[HSE06+BSE] CAl4Cl6O (R3m), 2 GPa: ground-state direct-exciton binding energy = 1.305 eV, energy of the first bright exciton = 2.132 eV
[HSE06+D3] C8H7BrSe2 (P-1): density = 2.336 g/cm³, avg. NN distance r_NN = 1.291 angstrom, a-axis lattice constant = 7.582 angstrom, unit-cell parameter b = 8.008 angstrom, cell length c = 8.408 angstrom, average Se-site bond length (first coordination sphere) = 1.665 angstrom
[DFT (r2SCAN)] Al2PtNiCo3Ti3 (Cm), uniaxially strained by -1.2% along [010]: magnetization M = 0.38 μB/atom
[DD-RSH-CAM+SOC] Zn2PbO3 (Immm), 2.5 GPa: calculated minimum vertical band gap = 3.017 eV
[hybrid DFT (HSE06)] Ga2STe2 (Imm2), (100)-plane biaxial strain: -0.75%: mean atomic volume = 29.0 Å^3/atom
[DFT (r2SCAN)] W4TaZrV2Si4 (Amm2): mean atomic volume = 14.8 Å^3/atom
[rVV10] ZrNbSTe3 (P3m1): K_0 = 34 GPa
[OFR2] BiRu2O6 (P-31m), (0001)-plane biaxial strain: +2%: reflectance (589 nm) = 22.43 %, real refractive index (589 nm) = 2.553, Im(ñ) at 589 nm = 0.735, real refractive index (193 nm) = 2.027, Im(ñ) at 193 nm = 1.583
[PET-MAD-S 1.6 (machine-learned potential)] Hg2Cd2KSb3 (R-3m): lowest q = 0 optical phonon frequency ν_opt (minus sign if imaginary) = 20.45 cm^-1
[hybrid DFT (HSE06)] ZrSi3 (Pm-3m): calculated bandgap = 0.00 eV
[r2SCAN+rVV10] Pb2Cd2SeTe3 (Amm2): onset energy of strong light absorption (abs. coeff. 10/μm) = 1.940 eV, reflectance (589 nm) = 34.35 %, real refractive index (589 nm) = 3.634, Im(ñ) at 589 nm = 0.817, real refractive index (193 nm) = 1.163, Im(ñ) at 193 nm = 1.664
[hybrid DFT (HSE06)] MnFe3B4 (Cm): magnetization M = 1.22 μB/atom